initially bare amorphous HfO2, then with 10.0 HCl per nm² added, recoil ejection of HCl from the surface, 0.4014 eV recoil of HCl as a whole along the outward surface normal, no covalent bonds to the surface, Cl 1.31 Å below the highest atom, 1.19 nm² cell, 0 K, single trajectory by r²SCAN molecular dynamics (remark: may be off, as the trajectory didn't conserve energy well; a learned potential made the glass) → magnetic moment summed over the atomic spheres of the HCl at 355.3 fs 0.00 μB, magnetic moment summed over the atomic spheres of the HCl at 434.8 fs 0.00 μB